{"compound": "monoclinic LiAlTe2O8", "space_group": "C2/m", "system": "on the lattice of LiAlSe2O8", "method": "r2SCANh", "computed energy gap [eV]": 2.85}
{"compound": "K2TaRuO6", "space_group": "Fm-3m", "method": "DFT-r2SCAN", "remark": "not the ground state; doubtful: the cells may be in different spin or electronic states, so their differences needn't come from the stated change", "average distance from each atom to its closest neighbor [Å]": 2.126, "unit cell dimension a [Å]": 7.889}
{"compound": "monoclinic GaAlNSb", "space_group": "Cc", "method": "DFT-PBEsol", "compression modulus [GPa]": 98}
{"compound": "cubic TlAt (thallium astatide)", "space_group": "Fm-3m", "method": "DFT-HSE06", "volume [Å3/atom]": 46.6}
{"compound": "orthorhombic VPd2Ag", "space_group": "Fmmm", "method": "DFT-r2SCAN", "formation energy from the elements [eV atom⁻¹]": -0.15}
{"compound": "rhombohedral PdAlO2", "space_group": "R-3m", "method": "DFT-PBEsol", "minimum optical phonon frequency ω_min at the Γ point (imaginary modes negative) [1/cm]": 174.4, "phonon resistivity ρph perpendicular to c at room temperature [micro-ohm cm]": 2.335, "phonon-limited resistivity along the c axis at room temperature [micro-ohm cm]": 51.73, "electron-phonon coupling parameter": 0.058, "electron mean free path at room temperature [nm]": 68.22}
{"compound": "monoclinic Ti4S3O3", "space_group": "C2", "method": "SevenNet-l3i5 (machine-learned potential)", "volume [Å3/atom]": 14.4}
{"compound": "cubic WMo2Mn", "space_group": "F-43m", "method": "DFT-HSE06", "c44 [GPa]": 127.7, "isotropic Poisson ratio (VRH)": 0.289, "polycrystalline P-wave velocity [km/s]": 6.182, "polycrystalline transverse sound velocity [km/s]": 3.368, "Debye characteristic temperature from elastic data [K]": 460.5}